DFT results

HfCrRuAl (F-43m), +1.6% biaxial strain in the (111) plane; DFT (r2SCAN) (remark: doubtful: the gap is so narrow that the bands may be crossed or inverted); computed bandgap: 0.0 eV
B3N2P (Fmm2); GFN1-xTB (tight binding) (remark: without LO-TO splitting); highest-frequency Γ mode without LO–TO splitting: 1296 1/cm
Al2SeSCl2 (Pm), +2.4% strain along [010], no Poisson relaxation; r2SCAN+D4; electron effective mass: 0.40 m_e
cesium potassium thallium chloride CsK2TlCl4 (P2/m); DFT-LDA; directionally averaged hole effective mass (harmonic mean): 1.380 m_e